Calculated properties

Ga6NbTa in Cmmm, superlattice period 1 + 1 by PET-OMat-S (machine-learned potential) -> arithmetic mean of the Voigt and Reuss shear moduli 78.26 GPa, polycrystalline Young's modulus (Hill) 194.2 GPa
Mo2S2SeTe in R3m, superlattice period 2 + 2 by PBE+D3(BJ) -> arithmetic mean of the Voigt and Reuss shear moduli 41.69 GPa, polycrystalline Young's modulus (Hill) 101.5 GPa, elastic constant C11 194.7 GPa, elastic constant C12 46.29 GPa, elastic constant C13 18.57 GPa, elastic constant C33 64.92 GPa
In2SeTe, isolated sheet, bilayer, 0° twist, Se atop Te by hybrid DFT (HSE06) (remark: doubtful) -> ionization potential (IP) 5.45 eV
BiLi2NbO6 in R32, superlattice period 2 + 2 by DFT (PBE) -> effective mass of electrons 0.61 mₑ
BiPt2Sn in P-6m2 by DFT (r2SCAN) -> density of states within about 0.4 eV of the Fermi energy 0.382 states/eV per atom
AlAs2Ga2InN2 in P3m1, superlattice period 1 + 1 by PET-OMat-S (machine-learned potential) -> elastic constant C44 31.70 GPa
A15 InNb3 by WC (remark: doubtful: it includes the strain energy of another functional's geometry) -> heat of formation 0.02 eV per atom
HfNTi in Pmn2_1 by vdW-DF-cx -> density of states within about 0.4 eV of the Fermi energy 0.498 states/eV per atom